rev-vdW-DF2 gives HCl adsorbed on bare Ru(0001) (coverage 0.99 per nm², intact) (remark: at best metastable, as a reacted form is lower in r2SCAN+rVV10) a shortest bond from adsorbate Cl to surface Ru of 2.58 angstrom.